Calculated properties

With r2SCAN, we obtain for Ba3Ru2P4 (Immm) a ρ of 5.42 g cm⁻³, a formation energy ΔEcp relative to the most competing phases of 121 meV per atom, a cohesive energy of the solid of 4.61 eV atom⁻¹ and an electronic density of states at the Fermi level N(EF) of 0.43 per eV per atom.
With r2SCAN, we obtain for La2MgZrSe6 (Pnnm) (no spin) a ρ of 5.66 g cm⁻³ and a cohesive energy of the solid of 4.93 eV atom⁻¹.
With r2SCAN, we obtain for GaBiO3 (Pmc2_1) a ρ of 8.44 g cm⁻³, a formation energy ΔEcp relative to the most competing phases of 42 meV per atom and a cohesive energy of the solid of 4.39 eV atom⁻¹.
With r2SCAN, we obtain for Ru3Co (P-3m1) a ρ of 11.62 g cm⁻³, a formation energy ΔEcp relative to the most competing phases of 66 meV per atom, a cohesive energy of the solid of 5.84 eV atom⁻¹ and an electronic density of states at the Fermi level N(EF) of 0.89 per eV per atom.